Computed values

At the rev-vdW-DF2 level, an ordered monolayer of the amine C6H7N (R-NH2 → RNH2*, R = phenyl) on clean Pt(111) (remark: not checked against measurements; a small difference, which magnifies errors; at one density or more, not every molecule is bonded to the surface) shows a ΔE per added molecule (3.75 → 4.28 molecules/nm², ΔE < 0 favorable) of -1.1 eV and a ΔE per added molecule (4.28 → 5.00 molecules/nm², ΔE < 0 favorable) of -0.2 eV.

According to transition-state theory with Eckart tunneling on r2SCAN-D4//ωB97X-D3(BJ), the oxidative addition reaction PtCl2(CO) + PH3 → PtH(PH2)Cl2(CO) in the gas phase (remark: the same calculation in ωB97M-V missed its lab check on rates; in ωB97M-V at 300 °C it's limited by collisions, so only an upper bound; overstated, as the saddle lies below the reactants; may be far slower at low pressure; the pair may be trapped as a complex) has a log₁₀ of the rate coefficient in cm³ molecule⁻¹ s⁻¹ at 100 °C in the high-pressure limit of -9.4, a log₁₀ of the rate coefficient in cm³ molecule⁻¹ s⁻¹ at 200 °C in the high-pressure limit of -9.3, a log₁₀ of the rate coefficient in cm³ molecule⁻¹ s⁻¹ at 300 °C in the high-pressure limit of -9.3 and a log₁₀ of the rate coefficient in cm³ molecule⁻¹ s⁻¹ at 400 °C in the high-pressure limit of -9.3.

According to rev-vdW-DF2//r2SCAN+rVV10, the ligand transfer Cl* + Hhfac → hfac* + HCl, which hands hfac to a top La atom (originally bonded to 8 Cl) on LaCl3(10-10) facet (A = 1.96 nm² per surface cell) (remark: not checked against measurements) has an initial-state adsorption energy E_ads (negative values indicate binding) of -0.80 eV, an E_rxn, isolated reactants to isolated products of -0.13 eV, a ΔE_rxn (separated reactants → adsorbed products, before desorption) of -0.36 eV and an energy of the desorbed gaseous product relative to its adsorbed state of 0.23 eV.

At the HSE06 level, an Ir_In center in zincblende indium antimonide [F-43m] (remark: an unsure finite-size correction; spin-orbit coupling matters here, and is left out; less sure for a partly filled d or f shell; this method missed its lab check) shows a trap level E_t − E_v (+1/0) of 0.12 eV and a trap depth E_c − E_t (+1/0) of 0.24 eV.

At the r2SCAN level, an O vacancy near the interface of ZrO2/SiO2 on Si(001) (1.8 Å into the amorphous ZrO2 from interface 3, the second interface of SiO2 with ZrO2, at a site bonded to 3 Zr) (remark: one site in one model; shallow levels aren't counted; a lower structure may be missing) shows a stable charge state at the Si VBM of 2 e and an equilibrium charge state at E_F = E_C in Si of 1 e.

At the rev-vdW-DF2 level, I/MoSi2(112) (tetragonal, Si termination, Cl precoverage 8.1 nm⁻²) (lateral cell area: 1.24 nm²) (remark: the surface itself rearranges; the layer rearranges into a higher form than its reference, and a lower one may exist; the layer has a lower arrangement that the search missed; may include a further rebuilding of the surface) shows a minimum adsorbate–surface I–Si distance of 2.49 angstrom.

At the PBEsol on HSE06 geometries level, a H_i-Sc_Hf pair in HZO (HfZrO4) [Pc] (polar orthorhombic phase, Hf and Zr in alternate (001) planes, charge -1, spin 1/2, about C1 symmetry, nucleus: Zr with 7 O at 2.05 to 2.25 Å, 3.54 Å from the atom with the most spin) (remark: not checked against measurements; this charge is never the stable one) shows an e²qQ/h (⁹¹Zr) of -21.5 MHz.

At the r2SCAN + transition-state theory level, an interstitial N2 molecule in amorphous Ga-Zn oxide (Ga:Zn = 1:2) (mean over sites beside voids) (remark: a learned potential made the glass; not checked against measurements; a lower hop is often missed; one hop doesn't show how mobile it is) shows a log10 of the hop frequency (s⁻¹) of N2 over its lowest migration barrier at 100 °C, q = 0 of -8.4, a log10 of the hop frequency (s⁻¹) of N2 over its lowest migration barrier at 250 °C, q = 0 of -2.6 and a log10 of the hop frequency (s⁻¹) of N2 over its lowest migration barrier at 400 °C, q = 0 of 0.6.

According to r2SCAN, lanthanum diffusion via vacancies in hafnium carbide (HfC) [Fm-3m] (substitutional on the Hf site, paired with V_Hf) has a Q_Bader(La), lowest-energy state of 1.37 e, a local magnetic moment on La in the most stable configuration of 0 μ_B, a ground-state relaxation volume of 4.7 Å3, a minimum La-C distance in the ground state of 2.48 angstrom and a minimum La-Hf distance in the ground state of 3.22 angstrom.

According to PBEsol, a 6-atom Rh cluster on bare wurtzite ZnO(10-10) (lowest form found, unreacted with the surface) (remark: the same calculation in r2SCAN+rVV10 missed its lab check; the intact adatom is only metastable; rests on an intact structure that is metastable against reacting with the surface) has a −E_form per atom of the adsorbed cluster, relative to isolated adatoms (positive = stable) of 1.88 eV and a ΔE for detaching one adatom to infinite separation on the surface of 2.44 eV.

At the r2SCAN level, a Ga atom (with a share of the trapped electrons; neighbours O at 1.87, 1.93 and 1.97 Å; nearest metal Ga at 2.58 Å; 2.96 Å from the defect) at interstitial H (charge -1; as a hydroxyl; nearest metals Zn at 2.6 Å, Ga at 2.6 Å, Zn at 2.7 Å, Zn at 2.8 Å and Ga at 2.9 Å) in amorphous gallium-zinc oxide (1:1 Ga:Zn) (remark: not checked against measurements; a learned potential made the glass; metals trap two of the electrons; without the cell's charged background, about 0.2 eV higher per unit of positive charge; with the core hole its sign may differ) shows an initial-state Ga 1s core-level binding energy shift relative to the Ga average in the defect-free film of 0.11 eV and a ΔE_B(Ga 1s, initial state) with respect to the same site in the defect-free cell of 0.09 eV.

According to PBEsol ΔSCF on r2SCAN+rVV10 geometries, a surface N atom (bonded to 3 Ti, and to Ti of the adsorbate; 0.2 Å above the adsorbate-free surface's top heavy atom) beside the adsorbed product of the step N-Ti(C5H5)(NMe2)2* + NH3 → N-Ti(C5H5)(NH2)(NMe2)* + HNMe2 (earlier: TiCp(NMe2)3 binds at N-H and loses NMe2 as HNMe2) on NH-terminated TiN(111) (1 ML of NH on the sites of the next N layer) (adsorbate coverage of 1.08 per nm²) (remark: its lab check passed, but had no case like this; an idealized termination; the product may have lower forms) has a binding energy of the N 1s photoemission line (zero at the Fermi level, calibrated using one measured line) of 396.38 eV and a N 1s binding energy shift relative to the substrate peak of -1.05 eV.

At the DD-r2SCAN level, a Ni_Zn center in zincblende zinc sulfide [F-43m] (spin state with total moment 2 μB for defect charge 0 and 1 μB for defect charge -1) (remark: such values missed their lab check) shows a photoluminescence linewidth at 0 K for recombination of a conduction-band electron with the defect in charge state 0 of 0.20 eV and a free-to-bound emission linewidth at 0 K (hole capture in charge state -1) of 0.20 eV.

According to TASK on r2SCAN geometries, ZnO (space group P6_3mc) doped with 5.9×10²⁰ cm⁻³ of Mo replacing 1.39% of the Zn atoms (without spin-orbit coupling, r2SCAN cell size and shape kept as before doping, periodically spaced neutral dopants, local point group 3m) (remark: not checked against measurements) has an electron–dopant scattering potential (rms matrix element × cell volume) for states 0.40 Å⁻¹ apart and 0.54 eV from the band edge of 41 eV Å³.

At the rev-vdW-DF2 level, HN(CH3)2 adsorbed on the Al-terminated Ni2Al3(10-11) surface shows a ZPE change on adsorption of 0.07 eV, an adsorbate net charge from Bader charge analysis of -0.14 e, an adsorbate-induced work function change, one adsorbate per 1.21 nm² of -0.74 eV and a highest harmonic vibrational frequency of the adsorbate of 3206 1/cm.

According to HSE06 on r2SCAN geometries, an In atom (bonded to 5 O; 3.00 Å from the defect) at interstitial H (charge -1; as a hydroxyl; nearest metals Zn at 2.6 Å, Zn at 2.6 Å, In at 2.6 Å, In at 2.8 Å and In at 2.8 Å) in amorphous multicomponent oxide with In, Ga and Zn cations in a mole ratio of 2:1:3 (remark: such values missed their lab check, which had only other elements; a learned potential made the glass; it may ionize in a larger cell; metals trap two of the electrons, and in HSE06 such forms are almost never as stable as charge +1; includes a lasting rearrangement of the glass; the sign means little, as η is near 1) has a C_Q (e²qQ/h) of ¹¹⁵In of 312 MHz.

At the HSE06 level, an O vacancy near the o-Hf0.5Zr0.5O2(100)/a-Al2O3 interface (0.8 Å into the orthorhombic Hf0.5Zr0.5O2 from interface 1, at a site bonded to 1 Al + 1 Hf + 1 Zr) (remark: one site in one model; this method missed its lab check; includes rebonding) shows a vertical trap level above E_V of orthorhombic Hf0.5Zr0.5O2 for charge +2 to +1 of 5.66 eV, a relaxation energy after the vertical transition from charge +2 to +1 of 1.17 eV, a vertical trap level above E_V of orthorhombic Hf0.5Zr0.5O2 for charge +1 to +2 of 2.97 eV, a relaxation energy after the vertical transition from charge +1 to +2 of 1.52 eV and a ΔQ between the relaxed geometries of charge states +2 and +1 of 4.3 amu^½ Å.

According to PBE0-D3(BJ)//ωB97X-D3(BJ), the gas-phase ion-pair formation e⁻ + MgCp(CF3) → Mg(CF3)⁺ + Cp⁻ + e⁻ (remark: not checked against measurements) has an E_th (thermochemical, 0 K) of 9.33 eV.

According to r2SCAN, H interstitial in amorphous In-Hf-Zn-O (In:Hf:Zn = 3:1:2) (145-atom supercell, sample 5) (remark: a learned potential made the glass; the activation energy is too high, to judge by measurements on In-Ga-Zn oxides) has a long-range diffusion barrier relative to the most stable site, q = +1 of 1.30 eV.

At the r2SCAN with a full core hole level, an O atom (neighbours Ga at 1.83 Å (which has 4 O), Ga at 1.87 Å (5 O), Zn at 1.95 Å (4 O)) in amorphous gallium-zinc oxide (2:1 Ga:Zn) (pristine, quenched model 1, 1 eV broadening, energies calibrated against the measured ZnO peak) (remark: such values missed their lab check; a learned potential made the glass) shows an O K-edge onset energy (σ = 0.25 Mb) of 532.74 eV, a centre of gravity of the oxygen K-edge X-ray absorption spectrum over 528–548 eV of 538.55 eV, an energy of the 1st of 2 peaks in the oxygen K-edge X-ray absorption spectrum of 534.9 eV and an O K-edge absorption peak energy (2nd of 2 peaks) of 540.0 eV.

At the r2SCAN+rVV10 level, an O vacancy near the interface between amorphous SiO2 and monolayer MoS2, SiO2 on top (a-SiO2 side, 6.5 Å from interface 2, site with 2 Si nearest neighbors) (remark: one site in one model; shallow levels aren't counted) shows a charge state stable throughout the bandgap of single-layer MoS2 of 0.00 e.

According to harmonic transition-state theory on r2SCAN+rVV10//rev-vdW-DF2, dissociation of adsorbed O2 into 2 adsorbed O atoms on Rh(211) at a Cl precoverage of 5.6 nm⁻² (lateral cell area: 1.07 nm²) (remark: the same calculation in rev-vdW-DF2 missed its lab check on clean surfaces' barriers; the saddle is mainly another motion than the bond's breaking; the slab's lower magnetic state isn't used) has a log10 of the backward rate constant in site⁻¹ s⁻¹ at 300 °C and unit coverages of -5.3.

According to PBEsol ΔSCF on r2SCAN+rVV10 geometries, an Al atom (in AlCl2; bonded to 2 Cl, and to 3 O of the surface) of the adsorbed product of the step O-H* + AlCl3 → O-AlCl2* + HCl on amorphous Ta2O5 with 4.7 OH groups/nm² (adsorbate coverage of 0.79 per nm²) (remark: its lab check passed, but had no case like this; one small patch, and a learned potential made the glass; the surface is metastable, as it has a lower form; its calibration, in a metal, may not carry over; the product may have lower forms) has an Al 2p3/2 core-level binding energy (CLBE, from the surface's pre-adsorption vacuum level, aligned to one measured peak) of 78.93 eV.

At the r2SCAN on HSE06 geometries level, a Cu_i-Ga_Al pair in corundum (alumina) (charge +3, spin 1, about C1 symmetry, nucleus: Al with 6 O at 1.80 to 1.99 Å and 1 Cu at 2.28 Å, 2.28 Å from the atom with the most spin) shows an e²qQ/h of ²⁷Al of -0.80 MHz and a Voronoi atomic spin population ρ of -0.005 electrons.

According to r2SCAN+rVV10, H2O2 on NH-terminated θ-TaN(0001), a complete NH layer occupying the next N sites (undissociated, 1.12 molecules/nm²) (remark: not checked against measurements; an idealized termination) has an adsorption energy (negative if bound) of -0.47 eV.

At the r2SCAN+rVV10 level, the etch step (*Ge)3GeH + Br(g) → (*Ge)3Ge• + HBr(g) (Br• taking H) on (111)-oriented germanium in which every top surface atom carries one H atom (1.25 nm² slab model) (remark: not checked against measurements; without the halogen atom's spin-orbit coupling) shows an E(separated products) − E(separated reactants) of -0.84 eV and a ΔE (separated reactants → adsorbed products) of -1.10 eV.

At the HSE06 level, a Pt_Ga center in zincblende gallium phosphide [F-43m] (spin state with total moment 2 μB for defect charge +1 and 3 μB for defect charge 0) (remark: the spin is unsure) shows a mass-weighted atomic displacement between the relaxed +1 and 0 charge states of 1.72 amu^½ Å and a maximum displacement of any atom between the q = +1 and q = 0 geometries of 0.09 angstrom.

According to HISS, a Ga vacancy with added H near the interface of amorphous HfO2 on amorphous InGa3Zn2O8 (3.0 Å from interface 1 on the amorphous InGa3Zn2O8 side) (remark: one site in one model; the defect moves or rebonds away from this site; includes a wider rearrangement of the stack; the passivant doesn't stay bonded at the defect; an unsure charge correction; not checked against measurements) has an E_b(H) at E_F = E_V of a-InGa3Zn2O8 (vs. free H atom, E_b > 0 means bound) of 6.55 eV.

According to r2SCAN+rVV10, a wurtzite-phase Al0.67Sc0.33N(0001) layer between two molybdenum (110) contacts held at the same potential (8 cation planes thick, ordered alloy with zigzag chains of the rarer cation, bcc Mo strained to fit the film, single domain, with Ti in place of the metal of the electrode's first plane at its top interface, polarized toward the top interface) (remark: the same calculation in HSE06 missed its lab check; an interface reacted) has an electron barrier Φ_e at the interface with negative bound polarization charge of 1.06 eV, a Φ_n (P pointing toward the interface) of 0.86 eV, a Schottky barrier for holes Φ_Bp (P away from the contact) of 2.24 eV and a p-type Schottky barrier with polarisation pointing towards the interface of 2.44 eV.

At the ωB97M-V//ωB97X-D3(BJ) level, the gas-phase protonolysis of (EtCp)Rh(CO)2 by HBr, giving RhBr(CO)2 and EtCpH (EtCpH: 1-ethylcyclopentadiene) (remark: this method missed its lab check on activation energies; the saddle lies below the separated products) shows an enthalpy barrier at 298 K with respect to the free reactants on the singlet potential energy surface of 80.7 kJ mol⁻¹.

According to PBEsol ΔSCF on r2SCAN+rVV10 geometries, a C atom (in C6H5S; bonded to H and 2 C, and to Mo of the surface; C-C 1.43 to 1.44 Å, C-surface Mo 2.55 Å; one of 2 alike) of reacted PhSH (split into C6H5S (on Mo) and H (on Mo)) on clean Mo(110) (adsorbate coverage of 0.89 per nm²) (remark: not checked against measurements; other products may be lower) has a core-level C 1s binding-energy shift (relative to C bonded to H and 2 C in gaseous PhSH, C-C 1.39 to 1.40 Å, after adding the adsorbate-free surface's work function) of -0.85 eV.

At the r2SCAN+rVV10 level, TiO2-terminated tetragonal SrTiO3 (001), originally clean, after adsorbing 7.4 HCl per square nanometre (A = 1.21 nm² per surface cell) (remark: a rebuilt layer, which a real surface needn't reach) shows a surface-modification-induced change in vacuum level relative to the electrostatic potential at the slab center of 0.92 eV.